{"compound": "wurtzite AlN with Sc on 8.33% of the cation sites", "system": "(0001) film at -1% biaxial strain, one quasi-random Al44Sc4N48 cell, uniform polarization reversal through the layered hexagonal structure", "method": "HSE06 on r²SCAN+rVV10 geometries", "remark": "not checked against measurements", "activation barrier for ferroelectric switching [meV per formula unit]": 455.9}
{"compound": "monoclinic HfO2", "space_group": "P21/c", "system": "magnesium atom occupying a hafnium lattice site (Mg_Hf), charge -1, spin 1/2, about C1 symmetry, nucleus: Hf with 7 O at 2.04 to 2.23 Å, 2.23 Å from the atom with the most spin", "method": "r²SCAN on HSE06 geometries", "remark": "this charge is never the stable one", "Voronoi spin population of the atom [electrons]": -0.012}
{"compound": "the gas-phase reaction Ir(thd)(chd) → Ir(thd) + chd", "system": "chd: 1,3-cyclohexadiene, thd: 2,2,6,6-tetramethyl-3,5-heptanedionato", "method": "a collision-limit estimate on ωB97M-V//PBE0-D3(BJ)", "remark": "not checked against measurements", "upper limit of log10 k∞ (k∞ in s⁻¹) at 200 °C": -24.4, "upper limit of log10 k∞ (k∞ in s⁻¹) at 300 °C": -16.5, "upper limit of log10 k∞ (k∞ in s⁻¹) at 400 °C": -11.1}
{"compound": "gas-phase dissociative electron attachment e⁻ + SiCl3(OMe) → SiCl3 + OCH3⁻", "method": "PBE0-D3(BJ)//ωB97X-D3(BJ)", "remark": "not checked against measurements", "thermochemical threshold at 0 K [eV]": 3.33}
{"compound": "HCHO adsorbed on Al-terminated γ-TiAl(110)", "method": "rev-vdW-DF2", "shortest interfacial C–Al bond, adsorbate C to surface Al [Å]": 2.05, "shortest interfacial O–Al bond, adsorbate O to surface Al [Å]": 1.92, "shortest interfacial O–Ti bond, adsorbate O to surface Ti [Å]": 2.11, "C–H bond length in the adsorbate [Å]": 1.10, "C–O bond length in the adsorbate [Å]": 1.49}
{"compound": "β-Ga2O3 (C2/m) with F on 1.67% of the O sites (9.5×10²⁰ cm⁻³)", "system": "periodic array of neutral dopants, site beside 3 Ga (1 of them tetrahedral), at the undoped r2SCAN lattice, site symmetry m, no spin-orbit coupling", "method": "HSE06 on r²SCAN geometries", "remark": "not checked against measurements; another form is close in energy, and other methods may prefer it", "Fermi level relative to the conduction band minimum in the rigid-band model of the undoped host with the same number of electrons [eV]": 1.044, "rigid-band density of states at the Fermi level of the undoped host at the same electron concentration [per eV per cm³]": 1.7e+21}
{"compound": "NH2/NH-terminated β-Si3N4(0001) (6.0 NH2 nm⁻², 6.0 NH nm⁻²)", "system": "reaction N-H* + N-SiH(NMe2)2* → (N)2SiH(NMe2)* + HNMe2 (later ligand exchange; following N-H* + SiH(NMe2)3 → N-SiH(NMe2)2* + HNMe2; the grafted Si is bonded to one NH of the surface), A = 1.50 nm² per surface cell", "method": "transition-state theory on HSE06-D3(BJ)//r²SCAN+rVV10", "remark": "r2SCAN+rVV10 missed its lab check on barriers; a lower path may exist; may be largely strain", "log10 k (k in s⁻¹) at 100 °C": -21.0, "log10 k (k in s⁻¹) at 200 °C": -14.0, "log10 k (k in s⁻¹) at 300 °C": -9.5, "log10 k (k in s⁻¹) at 400 °C": -6.3}
{"compound": "IrSi", "space_group": "Pnma", "system": "Si excess of 0.2 at.%", "method": "PBEsol + dilute-defect thermodynamics", "remark": "the same calculation in r2SCAN missed its lab check on diffusion in compounds; the perfect crystal would probably distort at 0 K; the crystal distorts easily, so it may depend on the cell; may not be converged with the cell's size", "apparent activation energy for diffusion parallel to c by the Si interstitial mechanism at 300 °C, formation and migration energies combined [eV]": 1.89}
{"compound": "AlSb", "space_group": "F-43m", "system": "Fe on Al's site, in the growth that favours it most, with chemical potentials relative to the elements of -0.1 eV for Fe and -0.48 eV for Al", "method": "r²SCAN+rVV10 with HSE06 band edges", "remark": "not checked against measurements", "formation energy E_f of the defect with charge 0 for a Fermi level at the top of the valence band [eV]": 1.49, "formation energy E_f of the defect with charge -1 for a Fermi level at the top of the valence band [eV]": 2.26, "formation energy E_f of the defect with charge -2 for a Fermi level at the top of the valence band [eV]": 3.93, "formation energy with the Fermi level at midgap [eV]": 1.38}
{"compound": "uncharged 180° domain wall in an SnS-type monolayer of SnSe", "system": "at -2% strain along the armchair axis with the other axis held, started between two rows, two walls per 6 cells", "method": "r²SCAN+rVV10", "remark": "not checked against measurements; the wall may be at a saddle, and functionals differ widely", "domain wall formation energy (< 0 when stripe domains are lower in energy) [meV/Å]": 27.96, "ratio of the peak polar displacement between domain walls to that of the monodomain layer": 0.43}
{"compound": "the gas-phase dissociative ionization e⁻ + AlH(SiMe3) → Al(SiMe3)⁺ + H + 2 e⁻", "method": "ωB97M-V//ωB97X-D3(BJ)", "remark": "not checked against measurements", "thermochemical threshold at 0 K [eV]": 8.69}
{"compound": "Si0.5Ge0.5(100)-(2×1), with one H on each dimer atom", "system": "etch step (*Ge)(*Si)Si(OH)2 + H2O(g) → (*Si)Si(OH)3 + *GeH (H2O breaking the Si-Ge back bond; once the site has reacted with 1 H2O), at the Si that starts bonded to O at 1.64, O at 1.65, Si at 2.36 and Ge at 2.40 Å, whose 2.40 Å bond breaks, 1.22 nm² cell", "method": "HSE06-D3(BJ)//r²SCAN+rVV10", "remark": "not checked against measurements; one random arrangement of the alloy", "E_ads of the reactant (negative if bound) [eV]": -0.47, "reaction energy from separated reactants to product [eV]": -0.53}
{"compound": "amorphous InGaZnO4 with a low mass density of 5.24 g cm⁻³", "system": "In atom (bonded to 4 O and 1 H; to 5 O without the defect; 1.97 Å from the defect) at an O vacancy holding one H (charge +1; as H on metal; the missing O was bonded to 1 In, 1 Ga and 1 Zn; nearest metals Zn at 1.9 Å, In at 2.2 Å, Zn at 2.7 Å, Ga at 2.9 Å and In at 3.2 Å)", "method": "HSE06 on r²SCAN geometries", "remark": "such values missed their lab check, which had only other elements; a learned potential made the glass", "quadrupole coupling constant C_Q of ¹¹⁵In [MHz]": 227}
{"compound": "Ca3Ag8", "space_group": "Im-3m", "system": "r²SCAN geometry", "method": "r²SCAN+SOC + Boltzmann transport with a constant relaxation time", "remark": "the same calculation in r2SCAN missed its lab check on Hall coefficients for a constant mean free path", "weak-field ordinary Hall coefficient at 295 K [×10⁻¹⁰ m³/C]": -4.48}
{"compound": "Mo(110) with adsorbed AlH3Cl", "method": "rev-vdW-DF2", "remark": "this method missed its lab check; a bond is so stretched that an adsorbate may be little more than its pieces; some starts fell apart, so it may be short-lived", "formation energy (reference species: Al(s), HCl(g), H2(g)) [eV]": -3.45}
{"compound": "clean (10-10) facet of wurtzite-structure ZnO", "system": "reaction Zn(CF3COO)2* + 2 H* (on O) → Zn vacancy holding 2 H + Zn(CF3COO)2(g) at a top Zn atom (originally bonded to 3 O), surface area of 1.34 nm² per cell", "method": "HSE06-D3(BJ)//r²SCAN+rVV10", "remark": "not checked against measurements; a state may be metastable", "desorption energy of the etching product [eV]": 4.18}
{"compound": "Mo2CoB2", "space_group": "Immm", "method": "PBEsol", "remark": "not checked against measurements", "ρλ along the a axis at constant λ [×10⁻¹⁶ Ω m²]": 10.4, "b-axis ρ₀λ figure of merit in the constant-mean-free-path approximation [×10⁻¹⁶ Ω m²]": 8.75, "ρλ along the c axis at constant λ [×10⁻¹⁶ Ω m²]": 13.8, "directionally averaged resistivity–mean free path product, constant-λ approximation [×10⁻¹⁶ Ω m²]": 10.6}
{"compound": "electron-attachment-induced fragmentation of vapor-phase VOF into VO⁻ and neutral F", "method": "PBE0-D3(BJ)//ωB97X-D3(BJ)", "remark": "not checked against measurements", "thermochemical threshold at 0 K [eV]": 4.54}
{"compound": "the gas-phase dissociative ionization e⁻ + FeCp(CO)2 → FeCp(CO)⁺ + CO + 2 e⁻", "method": "B2GP-PLYP-D3(BJ)//ωB97X-D3(BJ)", "remark": "not checked against measurements; spin-contaminated; a ground state's spin is unsure", "thermochemical threshold at 0 K [eV]": 9.11}
{"compound": "non-crystalline In–Ga–Zn oxide with [In]:[Ga]:[Zn] = 2:1:3", "system": "O atom (bonded to 1 In, 1 Ga and 2 Zn; to 2 In and 2 Zn without the defect; 2.94 Å from the defect) at interstitial H (charge +1; as a hydroxyl; nearest metals Zn at 2.3 Å, Zn at 2.3 Å, Zn at 2.7 Å, Zn at 2.7 Å and Ga at 2.8 Å)", "method": "LAK on r²SCAN geometries", "remark": "such values missed their lab check; a learned potential made the glass; the sign means little, as η is near 1", "¹⁷O NMR quadrupolar coupling parameter C_Q [MHz]": 1.84}
{"compound": "amorphous In-Ga-Zn oxide (In:Ga:Zn = 1:3:2)", "system": "13 O atoms (those within 4 Å of the defect) at an O vacancy holding one H (charge +1; as H on metal; the missing O was bonded to 1 In, 1 Ga and 1 Zn; nearest metals Zn at 1.7 Å, Ga at 2.0 Å, In at 2.6 Å, Ga at 3.1 Å and Ga at 3.2 Å)", "method": "r²SCAN", "remark": "not checked against measurements; a learned potential made the glass; without the cell's charged background, about 0.2 eV higher per unit of positive charge", "mean O 1s ΔBE (initial state, same atoms, defective minus defect-free) [eV]": 0.17}
{"compound": "gaseous SrF", "system": "name: strontium monofluoride", "method": "r²SCAN-D4//ωB97X-D3(BJ)", "remark": "not checked against measurements", "VIE [eV]": 5.39, "adiabatic ionisation potential (AIP) [eV]": 5.30, "vertical EA [eV]": 0.79, "AEA [eV]": 0.78, "vertical detachment energy of the anion [eV]": 0.84}
{"compound": "fragmentation of an isolated SiH2(NH2)2 molecule into SiH2(NH2)⁻ and NH2 upon electron attachment", "method": "PBE0-D3(BJ)//ωB97X-D3(BJ)", "remark": "not checked against measurements", "thermochemical threshold at 0 K [eV]": 3.49}
{"compound": "bare W(110) surface", "system": "reaction HfCpCl3 → Hf(C5H5)Cl2* + Cl* (HfCpCl3 = trichloro(cyclopentadienyl)hafnium) at a full inhibitor layer of aniline (bound by aniline → C6H6N* + ½ H2; 2.0 per nm²), at a gas pressure of 10 Pa, in a 1.48 nm² simulation cell", "method": "transition-state theory on r²SCAN+rVV10", "remark": "not checked against measurements; from a constrained structure, not a true saddle; the product can fall back, so it assumes a further step that takes 1 s; with estimated vibrations", "log10 of net reaction events per site per second at 150 °C, disregarding competing reactions": -1.5, "log10 of net reaction events per site per second at 250 °C, disregarding competing reactions": -4.1, "log10 of net reaction events per site per second at 350 °C, disregarding competing reactions": -5.8}